Relaxed structures from a DFT study of Ni on Ga's site at the Ga core of the Frank partial of vacancy type in GaAs (F-43m)

They can include metastable forms and reference structures, such as a clean host or a free molecule. Learned potentials proposed many of the starting structures, and made any amorphous part.

The defect in the dipole's cell (As308Ga307Ni, net moment 1 μB), relaxed in r2SCAN:
616
Lattice="21.3215 -21.2769 -1.8854 20.0624 21.2769 1.9412 0 0 16.0337" pbc="T T T"
As 23.972 -11.87 0.049
Ga 26.292 -11.025 0.028
As 26.3 -8.561 0.032
Ga 28.541 -7.549 0.007
As 33.055 -7.411 0.031
Ga 7.866 -6.649 0.043
As 28.501 -5.114 0.022
Ga 24.009 -4.552 0.04
As 7.916 -4.178 0.031
As 35.274 -3.721 0.049
Ga 10.279 -3.623 -0.032
Ga 30.448 -3.566 0.032
Ga 3.356 -2.961 0.03
As 24.137 -2.121 0.038
Ni 29.021 -1.597 0.041
Ga 26.403 -1.232 0.022
As 3.501 -0.475 0.042
As 37.721 -0.358 0.048
As 19.109 -18.345 0.091
Ga 21.495 -17.581 0.093
As 21.585 -15.118 0.072
Ga 23.942 -14.335 0.059
Ga 16.937 -14.115 0.076
As 16.995 -11.647 0.07
Ga 19.341 -10.956 0.064
Ga 12.428 -10.414 0.077
As 19.375 -8.504 0.062
As 12.444 -7.958 0.089
Ga 21.697 -7.76 0.052
Ga 14.811 -7.395 0.059
Ga 35.272 -6.24 0.051
As 21.707 -5.313 0.052
As 14.845 -4.962 0.06
Ga 17.19 -4.329 0.066
Ga 37.638 -2.853 0.054
As 17.248 -1.909 0.088
Ga 19.565 -1.175 0.068
Ga 12.703 -0.595 0.095
Ga 14.952 2.123 0.216
As 12.598 1.738 0.871
Ga 9.47 7.578 1.785
As 7.36 6.187 1.938
As 14.089 7.668 1.924
As 9.531 10.042 1.875
As 16.307 11.031 1.949
Ga 11.674 11.365 1.911
Ga 27.459 -14.286 2.033
As 27.473 -11.781 2.038
Ga 29.681 -10.605 2.009
As 29.75 -8.133 2.025
Ga 25.143 -7.778 2.042
Ga 31.847 -6.707 2.011
As 31.83 -4.149 1.993
As 4.508 -3.842 2.032
Ga 6.896 -3.172 2.034
Ga 34.052 -2.898 2.043
Ga 23.011 -1.257 2.042
As 7.176 -0.657 2.023
As 34.078 -0.301 2.04
Ga 4.817 0.314 2.021
Ga 31.835 0.916 1.964
As 22.997 1.17 2.042
Ga 25.307 1.94 2.028
As 4.971 2.817 2.01
As 32.144 3.419 2.006
Ga 7.377 3.607 2.017
Ga 34.526 4.003 2.02
As 25.309 4.347 2.023
As 18.537 4.523 2.043
Ga 27.663 4.888 2.011
Ga 20.827 5.298 2.026
As 34.643 6.496 2.012
As 27.73 7.329 2.001
As 20.847 7.738 1.992
Ga 30.105 7.846 2.007
Ga 23.162 8.472 1.996
Ga 16.338 8.589 1.962
As 30.123 10.306 1.999
As 23.189 10.916 1.982
Ga 25.531 11.591 1.988
Ga 18.615 11.865 1.964
As 25.565 14.041 1.978
As 18.638 14.321 1.955
Ga 20.979 15.1 1.966
As 21.047 17.56 1.958
As 22.683 -18.41 2.102
Ga 17.937 -17.495 2.093
As 25.119 -15.147 2.066
As 18.061 -15.017 2.08
Ga 20.421 -14.282 2.077
As 20.475 -11.819 2.067
As 13.545 -11.347 2.07
Ga 22.811 -11.051 2.056
Ga 15.896 -10.723 2.073
As 22.834 -8.594 2.054
As 15.92 -8.272 2.074
As 8.959 -7.577 2.055
Ga 18.266 -7.626 2.067
Ga 11.308 -6.971 2.063
As 25.13 -5.331 2.051
As 18.293 -5.188 2.07
As 11.324 -4.486 2.069
Ga 20.607 -4.456 2.059
Ga 27.379 -4.404 2.053
Ga 13.732 -4.116 2.066
As 20.699 -2.02 2.059
As 27.748 -1.99 2.072
As 13.708 -1.72 2.075
Ga 16.085 -1.074 2.08
Ga 38.958 0.452 2.051
As 16.255 1.319 2.091
Ga 18.524 2.093 2.061
Ga 13.992 5.273 2.127
As 11.568 4.753 2.538
As 12.744 1.501 3.387
As 10.847 6.894 3.661
Ga 12.891 8.297 3.904
As 12.885 10.734 3.918
As 15.145 14.259 3.941
As 17.504 17.597 3.947
As 19.975 20.873 3.949
Ga 26.274 -11.043 4.046
As 26.28 -8.584 4.049
As 12.447 -7.944 4.045
Ga 28.511 -7.584 4.034
As 33.05 -7.414 4.012
As 28.505 -5.189 4.045
Ga 30.555 -3.867 4.048
As 35.276 -3.726 4.04
Ga 3.357 -2.966 4.029
Ga 29.523 -1.691 4.029
As 3.506 -0.48 4
Ga 1.168 0.393 3.995
As 30.543 0.485 4.03
Ga 35.367 0.513 4.035
As 26.403 1.142 4.047
Ga 21.866 2.012 4.046
Ga 15.041 2.117 4.027
As 8.555 2.612 4.045
As 35.618 3.042 4.031
Ga 3.751 3.651 3.995
As 21.918 4.447 4.036
Ga 31.128 4.449 4.024
Ga 24.227 5.183 4.04
Ga 17.432 5.348 4.046
As 31.212 6.913 4.013
Ga 33.573 7.468 4.017
As 24.274 7.613 4.001
As 17.439 7.782 3.986
Ga 26.617 8.254 3.984
Ga 19.737 8.583 3.998
As 26.645 10.692 3.985
As 19.75 11.032 3.975
Ga 29.017 11.238 4
Ga 15.131 11.782 3.95
Ga 22.078 11.791 3.984
As 22.122 14.248 3.973
Ga 24.476 14.96 3.983
Ga 17.467 15.129 3.956
Ga 19.874 18.396 3.957
As 19.109 -18.347 4.1
Ga 21.495 -17.587 4.106
As 21.581 -15.123 4.084
Ga 23.936 -14.345 4.074
Ga 16.943 -14.112 4.082
As 23.96 -11.88 4.063
As 16.999 -11.647 4.075
Ga 19.344 -10.954 4.072
Ga 12.436 -10.4 4.059
As 19.376 -8.504 4.07
Ga 21.699 -7.76 4.061
Ga 14.811 -7.374 4.084
Ga 7.86 -6.646 4.059
Ga 35.27 -6.247 4.051
As 21.703 -5.315 4.064
As 14.837 -4.936 4.093
Ga 24.002 -4.549 4.058
Ga 17.187 -4.325 4.076
As 7.901 -4.171 4.063
Ga 37.638 -2.85 4.059
As 24.106 -2.117 4.056
As 17.248 -1.905 4.065
Ga 19.564 -1.168 4.052
Ga 26.372 -1.239 4.052
Ga 12.709 -0.786 4.134
As 37.717 -0.355 4.053
Ga 8.25 0.108 4.148
As 19.564 1.263 4.09
As 28.738 4.103 4.051
As 15.168 4.512 4.087
Ga 10.269 -3.647 4.176
Ga 11.028 3.096 4.252
As 10.354 -1.227 4.815
Ga 28.621 1.81 4.801
Ga 9.555 7.339 5.784
As 9.595 9.895 5.826
As 7.348 6.15 5.899
As 13.99 7.539 5.937
Ga 11.671 11.351 5.909
Ga 27.493 -14.313 6.047
As 27.489 -11.806 6.036
Ga 29.715 -10.666 5.957
As 29.777 -8.189 6.005
Ga 31.888 -6.768 6.035
Ga 27.407 -4.381 6.05
As 31.892 -4.254 6.048
As 4.471 -3.859 6.042
As 34.134 -0.335 6.046
Ga 4.669 0.335 6.03
Ga 31.937 0.865 6.032
Ga 25.226 1.907 6.039
As 4.954 2.819 5.999
As 32.156 3.402 6.028
Ga 7.377 3.6 6.017
Ga 34.528 4.014 6.033
As 25.344 4.335 6.03
Ga 27.675 5.049 6.032
Ga 20.812 5.288 6.042
As 34.649 6.502 6.025
As 27.713 7.446 6.015
As 20.859 7.73 5.999
Ga 30.11 7.867 6.012
Ga 16.25 8.521 5.979
Ga 23.172 8.473 6.004
As 30.134 10.323 6.006
As 23.19 10.915 5.99
As 16.281 10.985 5.96
Ga 25.537 11.571 5.997
Ga 18.593 11.842 5.975
As 25.564 14.027 5.99
As 18.628 14.304 5.963
Ga 20.971 15.091 5.972
As 21.045 17.554 5.962
As 22.693 -18.409 6.114
Ga 17.938 -17.493 6.101
As 25.136 -15.151 6.075
As 18.06 -15.014 6.089
Ga 20.419 -14.28 6.086
As 20.475 -11.817 6.077
As 13.536 -11.323 6.077
Ga 22.809 -11.046 6.067
Ga 15.895 -10.735 6.079
As 22.837 -8.588 6.065
As 15.921 -8.289 6.076
Ga 25.145 -7.766 6.053
As 8.974 -7.585 6.061
Ga 18.264 -7.63 6.075
Ga 11.358 -7.099 6.077
As 25.15 -5.316 6.055
As 18.285 -5.195 6.077
As 11.41 -4.67 6.083
Ga 20.598 -4.462 6.068
Ga 13.744 -4.013 6.1
Ga 6.837 -3.174 6.064
Ga 34.079 -2.941 6.052
As 20.659 -2.028 6.067
As 27.741 -1.954 6.059
As 13.858 -1.568 6.141
Ga 22.969 -1.261 6.055
Ga 16.206 -1.03 6.086
As 6.927 -0.641 6.083
Ga 38.966 0.449 6.058
As 22.946 1.165 6.051
As 16.056 1.374 6.134
Ga 18.391 2.109 6.079
As 18.509 4.536 6.07
Ga 13.895 5.088 6.073
As 12.108 3.442 6.386
As 10.384 -1.192 7.342
Ga 28.619 1.816 7.274
As 10.703 6.876 7.84
Ga 12.822 8.225 7.929
As 12.862 10.693 7.923
As 15.136 14.251 7.945
Ga 26.287 -11.044 8.045
As 26.291 -8.587 8.049
Ga 28.538 -7.618 8.024
As 33.068 -7.441 8.047
As 28.516 -5.212 8.038
As 7.916 -4.178 8.049
Ga 10.279 -3.623 7.985
Ga 3.355 -2.962 8.047
Ga 26.354 -1.227 8.038
Ga 8.336 0.204 7.963
Ga 1.166 0.394 8.034
As 30.541 0.488 8.033
As 26.4 1.152 8.036
As 8.588 2.822 8.045
As 35.621 3.041 8.037
Ga 3.77 3.649 8.005
As 28.739 4.11 8.019
As 21.924 4.446 8.042
Ga 31.127 4.469 8.019
Ga 24.23 5.184 8.018
As 31.212 6.927 8.018
Ga 33.571 7.487 8.024
As 24.272 7.613 8.015
As 17.445 7.782 7.982
Ga 26.614 8.258 8.039
Ga 19.743 8.58 7.993
As 26.642 10.693 8.015
As 19.749 11.028 7.981
Ga 29.013 11.234 8.011
Ga 15.107 11.767 7.954
Ga 22.075 11.786 7.991
As 22.112 14.241 7.981
Ga 24.463 14.947 7.989
Ga 17.462 15.127 7.961
As 17.505 17.598 7.953
Ga 19.88 18.399 7.964
As 20 20.876 7.955
As 19.108 -18.346 8.107
Ga 21.494 -17.583 8.11
As 21.583 -15.12 8.089
Ga 23.939 -14.341 8.076
Ga 16.944 -14.107 8.093
As 23.968 -11.878 8.066
As 16.999 -11.642 8.087
Ga 19.344 -10.953 8.081
Ga 12.429 -10.413 8.095
As 19.375 -8.503 8.079
As 12.444 -7.957 8.106
Ga 21.697 -7.758 8.069
Ga 14.811 -7.395 8.076
Ga 7.867 -6.65 8.06
Ga 35.277 -6.254 8.067
As 21.705 -5.313 8.069
As 14.844 -4.962 8.078
Ga 24.006 -4.548 8.058
Ga 17.187 -4.328 8.083
Ga 30.552 -3.873 8.051
As 35.284 -3.731 8.065
Ga 37.644 -2.852 8.071
As 24.095 -2.114 8.056
As 17.245 -1.909 8.106
Ga 29.53 -1.699 8.056
Ga 19.559 -1.173 8.085
Ga 12.705 -0.597 8.111
As 3.501 -0.476 8.058
As 37.718 -0.357 8.063
Ga 35.369 0.512 8.058
As 19.569 1.258 8.054
Ga 21.868 2.013 8.057
As 15.108 4.531 8.118
Ga 17.388 5.352 8.08
Ga 14.955 2.125 8.234
Ga 10.728 4.366 8.16
As 12.6 1.737 8.885
Ga 9.47 7.572 9.803
As 14.081 7.679 9.94
As 9.533 10.031 9.892
Ga 11.68 11.347 9.928
Ga 29.686 -10.622 10.031
As 29.764 -8.16 10.046
Ga 27.408 -4.39 10.038
As 4.507 -3.842 10.049
As 27.72 -1.96 10.034
As 7.176 -0.657 10.04
Ga 4.816 0.313 10.037
Ga 31.884 0.983 10.039
As 4.97 2.815 10.026
As 32.16 3.465 10.039
Ga 7.376 3.605 10.034
Ga 34.543 4.024 10.039
As 25.304 4.352 10.043
Ga 27.653 4.905 10.05
Ga 20.828 5.299 10.045
As 7.36 6.183 9.954
As 34.651 6.51 10.029
As 27.729 7.34 10.028
As 20.847 7.738 10.011
Ga 30.106 7.846 10.029
Ga 23.163 8.473 10.016
Ga 16.334 8.59 9.979
As 30.125 10.306 10.018
As 23.189 10.916 10.001
As 16.302 11.032 9.966
Ga 25.532 11.588 10.011
Ga 18.611 11.865 9.981
As 25.565 14.039 9.997
As 18.634 14.321 9.971
Ga 20.976 15.1 9.983
As 21.045 17.56 9.975
As 22.682 -18.41 10.119
Ga 17.938 -17.495 10.11
As 25.118 -15.15 10.083
As 18.062 -15.017 10.097
Ga 20.422 -14.282 10.094
Ga 27.459 -14.292 10.051
As 20.477 -11.818 10.084
As 27.474 -11.79 10.056
As 13.544 -11.348 10.088
Ga 22.812 -11.049 10.073
Ga 15.895 -10.724 10.091
As 22.838 -8.591 10.069
As 15.918 -8.273 10.091
Ga 25.147 -7.772 10.054
As 8.959 -7.578 10.072
Ga 18.264 -7.626 10.084
Ga 11.308 -6.972 10.081
Ga 31.89 -6.772 10.057
As 25.15 -5.322 10.056
As 18.289 -5.189 10.087
As 11.324 -4.486 10.087
Ga 20.602 -4.457 10.074
As 31.894 -4.261 10.051
Ga 13.731 -4.117 10.084
Ga 6.896 -3.172 10.051
Ga 34.065 -2.925 10.063
As 20.687 -2.021 10.079
As 13.708 -1.72 10.093
Ga 22.992 -1.251 10.064
Ga 16.085 -1.073 10.099
As 34.078 -0.306 10.053
Ga 38.959 0.451 10.066
As 22.993 1.175 10.063
As 16.256 1.32 10.11
Ga 25.303 1.946 10.056
Ga 18.524 2.094 10.08
As 18.538 4.524 10.061
Ga 13.99 5.281 10.142
As 11.568 4.755 10.554
As 12.744 1.501 11.402
As 10.846 6.894 11.681
Ga 12.888 8.301 11.928
As 12.879 10.739 11.95
Ga 28.51 -7.586 12.037
As 28.504 -5.192 12.046
Ga 30.556 -3.873 12.048
Ga 3.356 -2.965 12.045
Ga 29.52 -1.701 12.023
As 3.506 -0.48 12.017
Ga 1.167 0.393 12.012
As 30.557 0.468 12.045
Ga 35.373 0.514 12.047
Ga 15.039 2.12 12.043
As 35.62 3.042 12.047
Ga 3.75 3.649 12.012
As 31.212 6.911 12.038
Ga 33.572 7.467 12.038
As 24.274 7.613 12.021
As 17.436 7.783 12.003
Ga 26.62 8.246 12.019
Ga 19.735 8.584 12.015
As 26.646 10.685 12.01
As 19.748 11.032 11.992
Ga 29.017 11.237 12.018
Ga 15.128 11.78 11.97
Ga 22.076 11.791 12.001
As 22.12 14.248 11.989
As 15.143 14.256 11.964
Ga 24.475 14.96 12.001
Ga 17.465 15.129 11.974
As 17.503 17.597 11.966
Ga 19.873 18.396 11.974
As 19.975 20.873 11.964
As 19.109 -18.347 12.118
Ga 21.495 -17.587 12.123
As 21.58 -15.123 12.102
Ga 23.936 -14.345 12.091
Ga 16.937 -14.12 12.099
As 23.959 -11.881 12.08
As 16.995 -11.652 12.092
Ga 19.341 -10.958 12.089
Ga 26.273 -11.044 12.06
Ga 12.433 -10.405 12.077
As 26.28 -8.585 12.061
As 19.375 -8.507 12.086
As 12.446 -7.948 12.062
Ga 21.697 -7.762 12.075
Ga 14.809 -7.376 12.101
As 33.051 -7.416 12.086
Ga 7.859 -6.645 12.076
Ga 35.271 -6.248 12.078
As 21.702 -5.317 12.074
As 14.836 -4.938 12.111
Ga 24 -4.55 12.056
Ga 17.186 -4.326 12.093
As 7.901 -4.17 12.08
As 35.277 -3.728 12.071
Ga 37.639 -2.851 12.081
As 24.106 -2.119 12.066
As 17.248 -1.906 12.085
Ga 19.563 -1.169 12.076
Ga 26.373 -1.241 12.06
As 37.72 -0.356 12.067
As 26.411 1.14 12.065
As 19.563 1.262 12.109
Ga 21.864 2.011 12.069
As 8.554 2.612 12.062
As 28.743 4.079 12.071
As 21.917 4.446 12.057
Ga 31.129 4.447 12.069
As 15.165 4.516 12.102
Ga 24.225 5.184 12.063
Ga 17.431 5.35 12.063
Ga 10.269 -3.647 12.193
Ga 12.709 -0.786 12.151
Ga 8.249 0.109 12.165
Ga 11.026 3.096 12.266
As 10.354 -1.227 12.832
Ga 28.638 1.785 12.834
Ga 9.556 7.338 13.808
As 7.348 6.15 13.919
As 9.595 9.893 13.856
Ga 29.71 -10.649 13.98
As 29.764 -8.162 14.027
Ga 27.377 -4.395 14.034
As 27.771 -1.985 14.018
Ga 4.669 0.335 14.047
As 4.954 2.819 14.016
Ga 7.377 3.6 14.035
As 25.345 4.328 14.049
As 34.642 6.488 14.043
As 27.719 7.406 14.043
As 13.989 7.54 13.957
As 20.858 7.73 14.016
Ga 30.107 7.863 14.033
Ga 16.249 8.522 13.998
Ga 23.171 8.473 14.022
As 30.13 10.318 14.025
As 23.19 10.915 14.007
As 16.28 10.985 13.98
Ga 11.672 11.349 13.956
Ga 25.536 11.572 14.015
Ga 18.592 11.842 13.992
As 25.563 14.027 14.007
As 18.627 14.305 13.981
Ga 20.971 15.092 13.989
As 21.045 17.555 13.979
As 22.694 -18.408 14.131
Ga 17.936 -17.495 14.119
As 25.137 -15.148 14.092
As 18.057 -15.017 14.106
Ga 20.417 -14.282 14.103
Ga 27.493 -14.307 14.065
As 20.473 -11.819 14.094
As 27.488 -11.798 14.054
As 13.532 -11.332 14.094
Ga 22.807 -11.049 14.084
Ga 15.892 -10.74 14.096
As 22.833 -8.592 14.08
As 15.92 -8.293 14.093
Ga 25.141 -7.774 14.065
As 8.973 -7.584 14.078
Ga 18.263 -7.633 14.091
Ga 11.357 -7.099 14.094
Ga 31.848 -6.707 14.081
As 25.129 -5.327 14.06
As 18.288 -5.196 14.094
As 11.41 -4.67 14.1
Ga 20.601 -4.464 14.082
As 31.832 -4.147 14.106
Ga 13.744 -4.013 14.117
As 4.471 -3.857 14.059
Ga 6.837 -3.173 14.081
Ga 34.068 -2.918 14.071
As 20.671 -2.03 14.087
Ga 22.988 -1.269 14.076
Ga 16.205 -1.03 14.105
As 6.926 -0.641 14.1
As 34.15 -0.333 14.058
Ga 38.966 0.449 14.075
Ga 31.918 0.795 14.085
As 22.951 1.157 14.069
Ga 25.231 1.902 14.055
Ga 18.389 2.109 14.097
As 32.146 3.359 14.06
Ga 34.515 3.995 14.053
As 18.507 4.535 14.087
Ga 27.689 4.997 14.07
Ga 13.894 5.089 14.09
Ga 20.81 5.288 14.06
As 13.856 -1.568 14.159
As 16.054 1.374 14.15
As 12.108 3.442 14.399
Ga 28.694 1.673 15.316
As 10.384 -1.191 15.359
As 10.705 6.87 15.862
Ga 8.336 0.204 15.98
As 30.55 0.156 16.036
As 26.409 1.143 16.043
Ga 3.771 3.651 16.022
As 28.757 4.011 16.045
Ga 31.128 4.453 16.036
Ga 24.23 5.179 16.035
As 31.206 6.914 16.035
Ga 33.565 7.476 16.041
As 24.272 7.61 16.031
As 17.446 7.782 15.998
Ga 12.824 8.219 15.955
Ga 19.742 8.581 16.009
As 12.868 10.686 15.956
As 26.641 10.688 16.029
As 19.75 11.028 15.997
Ga 29.011 11.235 16.027
Ga 15.11 11.768 15.975
Ga 22.075 11.787 16.007
As 22.112 14.241 15.997
As 15.139 14.252 15.97
Ga 24.462 14.95 16.005
Ga 17.463 15.128 15.981
As 17.506 17.598 15.973
Ga 19.88 18.399 15.982
As 20 20.877 15.973
Ga 1.165 0.395 16.052
Ga 35.372 0.507 16.078
As 19.57 1.256 16.07
Ga 21.869 2.009 16.072
As 8.587 2.821 16.062
As 35.621 3.034 16.055
As 21.924 4.443 16.058
As 15.108 4.528 16.134
Ga 17.386 5.351 16.096
Ga 26.616 8.252 16.051
Ga 10.73 4.359 16.178
